DFT results

Within DFT-r2SCAN, tetragonal ordered In0.4Ga0.6As in I-4m2 is found to have a lowest ω_opt(Γ) (< 0 if imaginary) of 46.66 cm⁻¹.

Within DFT-HSE06, trigonal ZrTa2Rh9 in P-3m1 (-1% uniaxial deformation along [11-20]) is found to have a calculated E_g of 0.00 eV.

rhombohedral ordered Mg0.75Zn0.25O in R-3m (+1.6% [1-100] uniaxial strain, lateral dimensions fixed) was studied in HSE06+BSE, where its binding energy of the first direct exciton equals 0.560 eV and its 589 nm refractive index with excitonic contributions included equals 1.910.

Within r²SCAN+rVV10, BaSrZr2O6 in P-6m2 is found to have an E_form of -3.56 eV per atom.

Within rev-vdW-DF2, orthorhombic Sc2HfTe4 in Cmmm ((001) plane strained biaxially by +2%) is found to have a volume per atom of 28.6 Å^3/atom.

Within rVV10, trigonal ZrMoSe3Te in P3m1 ((0001) plane strained biaxially by +0.5%) is found to have a lowest ω_opt(Γ) (< 0 if imaginary) of 17.78 cm⁻¹.

YScIn2N4 in P2/m (+2.4% biaxial strain in the (001) plane, other dimensions held) was studied in PET-OMat-S+D3(BJ) (machine-learned potential), where its strain energy E_s equals 18.16 meV/atom and its average in-plane normal stress (+ tensile, − compressive) equals 9.074 GPa.

Within DFT-HSE06, cubic MgYScIn in F-43m is found to have a density of states within about 0.2 eV of the Fermi energy of 0.518 states/eV per atom, an average electron speed at the Fermi level of 4.111 10⁵ m/s, a VRH shear modulus G of 34.32 GPa, a Young's modulus (Voigt–Reuss–Hill average) of 86.40 GPa, an elastic constant C11 of 76.48 GPa and an elastic constant C12 of 51.24 GPa.

Within PET-OMAD-S (machine-learned potential), MgCuP in F-43m is found to have a volume per atom of 16.0 Å^3/atom.

alpha-Ti in P6_3/mmc (+1.5% shear deformation between [11-20] and [1-100]) was studied in DFT-PBEsol (remark: doubtful: differences from other cells or methods may come from unequal k-meshes, smearings or other settings; without LO-TO splitting), where its ω_max(Γ) equals 193 cm⁻¹.

Within DFT-PBEsol, tetragonal NbB2 in I4_1/amd is found to have a ρ(300 K) of 8.4 μΩ cm. Measurements on NbB2 (P6/mmm) find a resistivity of 12 μΩ cm (298 K, probably sintered sample).

Within PBEsol+DMFT, tetragonal Rb2CrF5 in P4/mmm (ε_biax = +4.5% in the (001) plane, all other strains zero) is found to have a largest paramagnetic-state d-shell local moment at long times of 2.925 Bohr magnetons and a largest instantaneous d-shell moment m_inst of 3.008 Bohr magnetons.

rhombohedral PbB2SnO6 in R-3 was studied in DFT-PBEsol, where its static k value equals 15.0.

Within HSEsol, tetragonal Cs4Sr4AsPBi2 in I4mm is found to have a calculated smallest direct gap of 1.535 eV.

Ca3NF3 in Pm-3m was studied in vdW-DF3-opt2, where its volume per atom equals 15.6 Å^3/atom.

Within DFT-PBEsol, La5Te in P4/mmm (on the lattice of Y5Te) is found to have a density of states within about 0.2 eV of the Fermi energy of 1.343 states/eV per atom, a free-carrier plasma energy averaged over all directions of 3.976 eV, an in-plane Drude plasma frequency of 4.141 eV, an intraband plasma energy for polarisation parallel to the c axis of 3.623 eV, a bulk resistivity × MFP, directional mean of 12.15 10⁻¹⁶ Ω m² and a resistivity–mean free path product in the basal plane of 11.02 10⁻¹⁶ Ω m².